Simulation summary

third transition state in the aqueous cleavage of the Si-Si bond of SiH2-Si on an edge of a ten-atom cage cut from silicon and capped with H, as on a (100) face (a cluster model of silicon) by OH⁻ with N(CH3)4⁺, 3 further explicit waters, etchant at 1 mol/L, its parts already together, associative path; at this point: H transfer
functional: ωB97M-V/SMD//B3LYP-D4
intrinsic atomic orbital partial charge on the central silicon atom: 0.86 e
leaving Si atom charge (IAO): -0.19 e

fourth transition state in the aqueous cleavage of the Si-Si bond of SiH2(SiH3)-SiH3 (a cluster model of silicon) by HF2⁻, 6 further explicit waters, etchant at 1 mol/L, associative path; at this point: 2 H transfers
functional: ωB97M-V/SMD//B3LYP-D4
intrinsic atomic orbital partial charge on the central silicon atom: 0.93 e
leaving Si atom charge (IAO): -0.27 e

fourth transition state in the aqueous cleavage of the Si-Si bond of SiF3-SiH2SiH3 (a cluster model of silicon) by OH⁻, 3 further explicit waters, etchant at 1 mol/L, associative path; at this point: 2 H transfers
functional: ωB97M-V/SMD//B3LYP-D4
intrinsic atomic orbital partial charge on the central silicon atom: 2.10 e
leaving Si atom charge (IAO): -0.36 e

the second transition state in the aqueous cleavage of the Si-Si bond of Si(SiH3)(OH)2-SiH3 (a cluster model of silicon) by water, 4 further explicit waters, in pure water, direct path with no adduct; at this point: H transfer
functional: ωB97M-V/SMD//B3LYP-D4
intrinsic atomic orbital partial charge on the central silicon atom: 1.54 e
leaving Si atom charge (IAO): -0.11 e